First-principles data

PBEsol on HSE06 geometries gives the H<sub>i</sub>-Sc<sub>Zr</sub> associate in m-ZrO<sub>2</sub> (charge -1, spin 1/2, about C1 symmetry, nucleus: Zr with 7 O at 2.04 to 2.29 Å, 3.39 Å from the atom with the most spin) (remark: this charge is never the stable one) a Voronoi spin population of the atom of 0.059 electrons. r²SCAN+rVV10 predicts that polar o-Hf<sub>0.5</sub>Zr<sub>0.5</sub>O<sub>2</sub> with 12.5% of the cations replaced by Sc and 3.12% of the O sites left vacant as compensation (coherent with the (001) plane of the polar phase at +2% biaxial strain, in its own most stable orientation, one SQS supercell (Hf<sub>14</sub>Zr<sub>14</sub>Sc<sub>4</sub>O<sub>62</sub>)) has an ECN(Sc) of 6.0, a mean bond length of scandium atoms of 2.139 angstrom, an ECN(Hf) of 6.6, a mean bond length of hafnium atoms of 2.134 angstrom, an ECN(Zr) of 6.4 and a mean bond length of zirconium atoms of 2.143 angstrom. r²SCAN ΔSCF on r²SCAN+rVV10 geometries predicts that a Ga atom (in C2H6GaO; bonded to O and C, and to 2 O of the surface) of the adsorbed product of the step O-GaEt2* + H2O → O-GaEt(OH)* + C2H6 (earlier: GaEt3 binds at O-H and loses Et as C2H6) on hydroxylated rutile SnO<sub>2</sub>(110) with terminal OH groups at 4.7 per nm² and bridging OH groups at 4.7 per nm² (coverage = 0.78/nm2) (remark: not checked against measurements; the product may have lower forms) has a Ga 2p3/2 CLS relative to gas-phase GaEt3 reference (Ga bonded to 3 C) of -0.06 eV, an initial-state part of the Ga 2p3/2 shift (relative to Ga bonded to 3 C in gaseous GaEt3) of 0.52 eV and a final-state (screening) part of the Ga 2p3/2 shift (relative to Ga bonded to 3 C in gaseous GaEt3) of -0.58 eV. HSE06 gives a near-interface Ga dangling bond (3 × N back bonds) with OH added, Si<sub>3</sub>N<sub>4</sub> on polar GaN faces (0.6 Å inside GaN from interface 1, Si<sub>3</sub>N<sub>4</sub>/GaN on the (0001) Ga face) (remark: one site in one model; the site was built around H, so may be tight; a lower structure may be missing; the passivant also bonds to other atoms; its depth differs with its charge; not checked against measurements) a binding energy with respect to a gas-phase OH radical, positive when bound, with charge q = 0 before and after of 5.35 eV, an energy released on binding a free OH radical, E<sub>F</sub> at the VBM of GaN of 2.70 eV and an OH binding energy vs. the free radical, positive when bound, E<sub>F</sub> at GaN mid-gap of 4.30 eV. rev-vdW-DF2 predicts that an ordered monolayer of the carboxylic acid C12H24O3 (R-COOH → RCOO* + ½ H2, R = 11-hydroxyundecyl) on pristine TiN(100) (grafting density 3.2 molecules/nm², 2 per simulation cell) (remark: this kind of calculation missed its lab check; such tilts were far too large) has an average tail tilt angle from the surface normal of 57 deg. rev-vdW-DF2//r²SCAN+rVV10 gives the reaction Sc(CH3COO)* + CH3COOH(g) → Sc(CH3COO)2* + H* (on O) at a top Sc atom (originally bonded to 5 O) on clean bixbyite Sc<sub>2</sub>O<sub>3</sub>(111) (1.67 nm² supercell) (remark: not checked against measurements; a state may be metastable) a reaction energy of ligand uptake of -1.92 eV. ωB97M-V/SMD//B3LYP-D4 predicts that the first intermediate in the aqueous cleavage of the Si-O bond of SiF3-OGa(OH)2(H2O) (a cluster model of a silicate of Ga) by H3PO4 (3 further explicit waters, etchant at 1 mol/L, associative path; at this point: adduct) has a bond order (Wiberg) of the Si–O linkage to the departing fragment of 0.75, a central Si atomic charge (IAO) of 2.00 e and a partial charge on the leaving oxygen from intrinsic atomic orbital analysis of -1.01 e. r²SCAN+rVV10 predicts that the reaction O-H* + Al(NMe2)3 → O-Al(NMe2)2* + HNMe2 (first ligand exchange) on α-cristobalite SiO<sub>2</sub>(101) with a single-silanol surface concentration of 4.9 × 10¹⁴ cm⁻² (cell area 1.63 nm²) (remark: not checked against measurements) has a binding energy of the reactant to the surface (negative if bound) of -1.62 eV, a ΔE<sub>rxn</sub> (separated reactants → separated products) of -1.37 eV, a reaction energy from separated reactants to separated products at the most favorable site found of -2.18 eV, a pre-desorption reaction energy E<sub>rxn</sub> (vs. separated reactants) of -3.27 eV and a gaseous product desorption energy of 1.90 eV. harmonic transition-state theory on rev-vdW-DF2 predicts that the reaction Ru(acac)2(CO)2* → Ru(acac)2(CO)* + CO* on Ru(0001) precovered with 12.6 Si per nm² (1.59 nm² cell, acac: acetylacetonate) (remark: this method missed its lab check on clean surfaces' barriers; the layer has a lower arrangement that the search missed; the search may have missed a lower arrangement of the layer; DFT didn't follow the whole path; may be too fast, as any rise to the separated fragments isn't counted) has a base-10 logarithm of the reactive sticking coefficient at 300 °C of -7.0. r²SCAN+rVV10 predicts that the etch step I(g) → I (on its neighbour Ge), with the surface's Ge-Ge parted (the first reaction of I• near the Ge-Ge back bond of (*Ge)GeI3; once the site has reacted with 2 HI) on Ge(111), with one H on each top Ge atom (1.25 nm² cell) (remark: this method missed its lab check on barriers; a barrierless path may exist; another bond may react more easily; its electronic state is in doubt; semilocal DFT tends to lower or remove radicals' barriers) has an E<sub>a</sub> from the adsorbed state of 0.13 eV and an energy barrier for the back reaction of 0.66 eV. r²SCAN+rVV10 gives the etch step (*N)3SiF + HF(g) + NH3(g) → (*N)2SiF2 + *NH + NH3(g) (HF breaking the Si-N back bond, with NH3 as the proton's relay) on amorphous Si<sub>3</sub>N<sub>4</sub> with F and NH surface densities of 4.3 and 4.3 nm⁻², respectively (at the Si atom initially bonded to one F (1.58 Å) and three N (1.73, 1.77, 1.80 Å), 1.80 Å bond cleaved, 1.16 nm² surface cell) (remark: this method missed its lab check on barriers; a barrierless path may exist; a higher saddle may lie on the way; a lower path may exist; its edge-sharing tetrahedra may be unusually reactive; one patch of a glass that a learned potential made; one site of one small amorphous model; the saddle covers only a later part of the step; the surface is metastable, as it has a lower form) an energy barrier measured from the path's initial state of 2.71 eV and a ΔE‡ measured from the separated reactants of 0.68 eV. BEEF-vdW on rescaled rev-vdW-DF2 geometries predicts that bulkward diffusion of H at Ni(111) (ferromagnetic) (14.7 hydrogen adatoms per square nanometer (7 per cell), all left on the surface but the most weakly bound, which moves from its best buried site no deeper than 2.15 Å to its best site 2.15 to 4.3 Å deep) (remark: not checked against measurements) has an energy barrier for the entire pathway, neglecting zero-point vibrational energy of 0.51 eV.